First-principles data

GaSb (gallium antimonide), complex of the Sb vacancy and Ga on the Sb site, most stable geometry for each charge state by HSE (remark: a charge isn't stable at this strain; not checked against measurements) → transition level above the valence band top at -2% biaxial strain in the (001) plane in the most favourable orientation (0/-1) -0.068 eV, transition level above the valence band top at +2% biaxial strain in the (001) plane in the most favourable orientation (0/-1) -0.104 eV, transition level above the valence band top at -1% strain under uniaxial stress along [110] in the most favourable orientation (0/-1) -0.041 eV, transition level above the valence band top at +1% strain under uniaxial stress along [110] in the most favourable orientation (0/-1) -0.011 eV
ZnSe (zinc selenide), complex of the Se vacancy and In substituting for Zn, most stable geometry for each charge state by HSE (remark: the pair may not be bound; it may have changed its form; not checked against measurements) → transition level above the valence band top at -2% biaxial strain in the (001) plane in the most favourable orientation (+3/+1) 0.232 eV, transition level above the valence band top at -1% strain under uniaxial stress along [110] in the most favourable orientation (+3/+1) 0.345 eV
Si (silicon), complex of the F interstitial and a substitutional Se dopant, most stable geometry for each charge state by HSE (remark: it may have changed its form; a charge isn't stable at this strain) → transition level above the valence band top at -2% biaxial strain in the (001) plane in the most favourable orientation (+1/0) 0.923 eV, transition level above the valence band top at +2% biaxial strain in the (001) plane in the most favourable orientation (+1/0) 0.875 eV, transition level above the valence band top at +1% strain under uniaxial stress along [110] in the most favourable orientation (+1/0) 1.052 eV